Calculated properties

Calculations on BiSb3 (R-3m) with r2SCAN+rVV10 yield a ΔE_f of 0.00 eV atom⁻¹.
Calculations on AlNi3Si (C2/m) with r2SCAN yield a ΔE_f of -0.54 eV atom⁻¹.
Calculations on Sn4AuRh3Sr2 (P-4m2) with r2SCAN yield a ΔE_f of -0.62 eV atom⁻¹.
With r2SCAN, we obtain for Co2ZrHf2Si3 (Cmcm) a ΔE_f of -0.83 eV atom⁻¹.
Calculations on BaK3Cs4Cl8 (R-3m) with r2SCAN+rVV10 yield a ΔE_f of -2.24 eV atom⁻¹.
With r2SCAN, we obtain for VAlMg2O6 (R3) a ΔE_f of -2.87 eV atom⁻¹.
With r2SCAN+U, we obtain for Ti4Ce3LaO12 (Pm) a ΔE_f of -3.56 eV atom⁻¹.
With r2SCAN, we obtain for LiNa3H4 (Cmmm) a ΔE_f of -0.30 eV atom⁻¹.
Calculations on CuRbS (Pnma) with r2SCAN+rVV10 yield a ΔE_f of -0.83 eV atom⁻¹.
With r2SCAN+rVV10, we obtain for Bi2AuAgSr2 (P3m1) a ΔE_f of -0.77 eV atom⁻¹.
With r2SCAN, we obtain for NaTiVS4 (Cm) a ΔE_f of -1.42 eV atom⁻¹.
Calculations on BiCaNaBr6 (P-31c) with r2SCAN+rVV10 yield a ΔE_f of -1.52 eV atom⁻¹.
With r2SCAN, we obtain for AuPd5Mg2 (I4/mmm) a ΔE_f of -0.49 eV atom⁻¹.
Calculations on AlKH3 (Imm2) with r2SCAN yield a ΔE_f of -0.24 eV atom⁻¹.
With r2SCAN+U, we obtain for quadruple perovskite Mn4Cu3CaO12 (Im-3) a ΔE_f of -1.73 eV atom⁻¹.
With r2SCAN, we obtain for Cs3KTc2O8 (C2/m) a ΔE_f of -1.86 eV atom⁻¹.
Calculations on InZn3Ti4 (P4/mmm) with r2SCAN yield a ΔE_f of -0.27 eV atom⁻¹.
With r2SCAN, we obtain for CuCdSe2O6 (P2_1/c) a ΔE_f of -0.96 eV atom⁻¹.
Calculations on Ca3Cu2Al9 (Immm) with r2SCAN yield a ΔE_f of -0.28 eV atom⁻¹.
Calculations on NiTe2O5 (Pnma) with r2SCAN+U yield a ΔE_f of -1.20 eV atom⁻¹.
Calculations on Co5ZrB2 (Immm) with r2SCAN yield a ΔE_f of -0.24 eV atom⁻¹.
Calculations on PuCrCsS3 (Cmcm) with r2SCAN+rVV10 yield a ΔE_f of -1.58 eV atom⁻¹.
With r2SCAN, we obtain for Pd3Ni3S8 (R-3m) a ΔE_f of -0.39 eV atom⁻¹.
With r2SCAN+rVV10, we obtain for BiPd4Ba2Sb3 (P-4m2) a ΔE_f of -0.84 eV atom⁻¹.